r2SCAN meta-GGA gives Pb5Zr2Ti3O15 (Pmm2) an electronic dielectric permittivity εel (r2SCAN meta-GGA) of 5.81. anisotropic Eliashberg theory in r²SCAN predicts that TiAlGe (No. 63) has an anisotropic Migdal–Eliashberg critical temperature Tc calculated with r²SCAN of 0.0 K.